DFT results

When wolframite indium tantalate (under +2.25% shear between [100] and [010]) is calculated with DFT (r2SCAN), the lowest q = 0 optical phonon frequency ν_opt (minus sign if imaginary) is 108.1 cm⁻¹, the orientationally averaged electronic relative permittivity ε_r,∞ is 4.490 and the n_avg (long-wavelength limit, mean over directions) is 2.119.

We ran PET-OMat-S (machine-learned potential) on B2NP (space group R3m) and found that its lowest q = 0 optical phonon frequency ν_opt (minus sign if imaginary) is 190.7 cm⁻¹.

When Sr2MgSb2 (strontium magnesium antimonide) (space group Cmc21) (uniaxially strained by -0.8% along [001]) is calculated with DFT-PBEsol, the lowest q = 0 optical phonon frequency ν_opt (minus sign if imaginary) is 59.22 cm⁻¹.

We ran DFT-PBEsol on magnesium antimonate (MgSb2O6) (space group C2/m) and found that its lowest q = 0 optical phonon frequency ν_opt (minus sign if imaginary) is -46.47 cm⁻¹, its orientationally averaged electronic relative permittivity ε_r,∞ is 4.203 and its n_avg (long-wavelength limit, mean over directions) is 2.050. Experiment gives MgSb2O6 (bystromite, P42/mnm) a refractive index of 1.885 (at 589 nm).